First-principles data

| formula | space group | case | theory | remark | result |
|---|---|---|---|---|---|
| β-Si3N4 (0001) facet functionalized with NH2 at 6.0/nm² and NH at 6.0/nm² | - | surface N atom (bonded to 2 H and Si, and to B of the adsorbate; donating an H bond to N; level with the adsorbate-free surface's top heavy atom) beside intact adsorbed BH3, adsorbed at an areal density of 0.67/nm² | r2SCAN+rVV10 | - | bond length N-H 1.02 Å; bond length N-Si 1.80 Å; bond length N-B (to the adsorbate) 1.63 Å; hydrogen-bond length from H to its acceptor (donated to N) 2.13 Å |
| organosilicate glass (SiCOH) with CH3/Si = 2/3 (Si27C18O45H54 model) | - | reaction Si-O + H2 → Si-H + H-O of one molecule with one Si-O bond, at a typical Si–O–Si linkage of 138°, breaking bond 1.64 Å, target Si bonded to 3 O and 1 C, leaving O to 2 Si | transition-state theory on r2SCAN+rVV10 | not checked against measurements; the glass is a bond-switching model; no tunnelling or back reaction | log10 of the prefactor in s⁻¹ (including the zero-point term, 900 °C) 10.2 |
| amorphous phase of In-Ga-Zn-O with 2:1:1 cation stoichiometry | - | O atom (bonded to 1 In and 2 Ga at 1.84 to 2.15 Å), quenched sample no. 6, free of defects | LAK on r2SCAN geometries | such values missed their lab check; a learned potential made the glass | quadrupole coupling C_Q of ¹⁷O 4.65 MHz |
| zincblende Si0.5Ge0.5 | F-43m | copper dopant on a silicon site (CuSi), an ordered alloy, charge 0, spin 1/2, about Cs symmetry, nucleus: Cu with 4 Ge at 2.33 to 2.39 Å, part of the defect, 2.39 Å from the atom with the most spin | PBEsol on HSE06 geometries | transition-metal guests' couplings missed their lab check; not the lowest state that a search found; not HSE06's ground state; probably depends on the cell's size; a mean over unlike nuclei or directions; sensitive to the k-mesh; much of the isotropic part may be the PAW potential's error; rough, as it's sensitive to the k-mesh; the orbital term is left out, and may be large | isotropic ⁶³Cu hyperfine coupling a -12.1 MHz |
| monoclinic ZrO2 | P21/c | vacancy of O, in its lowest form at each charge | r²SCAN | not checked against measurements | transition level above valence band (+2/+1) 2.86 eV; pressure coefficient of the transition level's height above the valence band (+2/+1) -8 meV/GPa; pressure coefficient of the transition level's depth below the conduction band (+2/+1) 9 meV/GPa |
| gas-phase dissociation GeH(OMe)2⁻ → Ge(OMe)2⁻ + H | - | - | ωB97M-V//ωB97X-D3(BJ) | not checked against measurements | dissociation energy at 0 K 2.97 eV |
| elemental ruthenium | - | vacancy-assisted diffusion of substitutional molybdenum on ruthenium sites, path: the lowest for long-range travel | PBEsol | a rival form or path lies close; this method missed its lab check | migration volume (positive if pressure raises the barrier) 2.8 Å³; slope of the migration barrier with tensile biaxial strain in the (001) plane -72 meV/%; slope of the migration barrier with tensile strain under uniaxial stress along [100] (minimum over orientations) -62 meV/%; slope of the migration barrier with tensile strain under uniaxial stress along [100] (maximum over orientations) 34 meV/% |
| gas-phase dissociative ionization e⁻ + BMe2(PH3) → BMe2 + PH3⁺ + 2 e⁻ | - | - | CCSD(T)//ωB97X-D3(BJ) | not checked against measurements | thermochemical threshold energy at 0 K 10.69 eV |
| amorphous SiO2 with a methylated surface, used as a model of SiOCH, having 2.8 Si-CH3 and 1.4 OH per square nanometer | - | reaction OH* + nPrCOOH → C4H7O2* + H2O (nPrCOOH = butanoic acid), 1.45 nm² periodic slab, gas held at 10 Pa | transition-state theory on optB88-vdW//r2SCAN+rVV10 | not checked against measurements; one patch of a glass that a learned potential made; the slab may have a lower form | Arrhenius activation energy of desorption of the gaseous product (250 °C) 0.31 eV; log10 of the rate constant of desorption of the gaseous product in s⁻¹ (250 °C) 11.7 |
| YAG (yttrium aluminium garnet) | - | silicon dopant on an oxygen site (SiO) | r²SCAN | - | distance from the Si atom to its nearest neighbour, O (charge 0) 1.87 Å; displacement of the Si atom from the lattice site (charge 0) 0.70 Å; distance from the Si atom to its nearest neighbour, Al (charge -1) 2.17 Å; displacement of the Si atom from the lattice site (charge -1) 0.51 Å; distance from the Si atom to its nearest neighbour, Al (charge -2) 2.16 Å; displacement of the Si atom from the lattice site (charge -2) 0.55 Å |
| m-hafnium(IV) oxide | - | palladium dopant on a hafnium site (PdHf), most stable geometry for each charge state | r²SCAN | the supercell may bias an open shell's anisotropy; not checked against measurements | slope of the formation energy with tensile biaxial strain in the (001) plane (charge -1, Fermi level at the valence band top) -51 meV/%; slope of the formation energy with tensile strain under uniaxial stress along [100] (charge -1, Fermi level at the valence band top) -74 meV/% |
| bixbyite In2O3 | Ia-3 | interstitial Ni | DD-RSH-CAM | a lower state may be missing; less sure for a partly filled d or f shell; a charge may not be stable; the carriers may be the host's own; the host's gap may be too wide; this method missed its lab check | transition level above valence band (+3/+2) 0.06 eV; transition level below conduction band (+3/+2) 3.62 eV |
| anatase TiO2 with 2 Ti replaced by Te in a supercell of 8 formula units | - | one quasi-random supercell, fully relaxed lattice, P-1 symmetry, parent anatase axes a ≤ b, monodomain response at 0 K and fixed strain | r2SCAN+rVV10 with PBEsol's Born charges and ε∞ | this method missed its lab check | mean static permittivity 38.7; static permittivity along a 24.6; static permittivity along b 42.5; static permittivity along c 49.0 |
| gas-phase dissociative electron attachment e⁻ + InH2(NMe2) → InH2⁻ + NMe2 | - | - | B2GP-PLYP-D3(BJ)//ωB97X-D3(BJ) | not checked against measurements | thermochemical threshold energy at 0 K 1.46 eV |
| the gas-phase dissociation ZrCl(NMe2)⁻ → Zr(NMe2) + Cl⁻ | - | - | ωB97M-V//ωB97X-D3(BJ) | not checked against measurements; a ground state's spin is unsure | dissociation energy at 0 K 2.51 eV |
| anatase-phase TiO2 with 1 Bi substituted for Ti and 1 H inserted interstitially in a cell of 8 formula units | - | most stable configuration found, fully relaxed cell, P1 symmetry, ideal anatase axes with a ≤ b | LDA | the same calculation in r2SCAN+rVV10 missed its lab check; the cell is polar, so this may be a frozen ferroelectric's response | soft-mode frequency along a 124 cm-1; soft-mode frequency along b 218 cm-1; soft-mode frequency along c 322 cm-1; soft-mode share of the ionic permittivity along a 0.15; soft-mode share of the ionic permittivity along b 0.11; soft-mode share of the ionic permittivity along c 0.16 |